Compound & Symmetry & Method & Modulus of rigidity [GPa] & Tensile modulus [GPa] \\
\hline
Ba2ScInSnO3 & P4/nmm & DFT-r2SCAN & 35 & 89 \\
RaHf3V8O24 & P-1 & r2SCAN+U & 38 & 92 \\
CaPdBi & Pnma & DFT-r2SCAN & 27 & 70 \\
PdAg4Au7 & P3m1 & DFT-r2SCAN & 25 & 72 \\
CoVO4 & Cmcm & r2SCAN+U & 73 & 183 \\
NiV2MoO9 & C2/m & r2SCAN+U+rVV10 & 47 & 115 \\
Pd3Te2 & I4_132 & DFT-r2SCAN & 25 & 69 \\
ScGa3 & I4/mmm & DFT-r2SCAN & 59 & 143 \\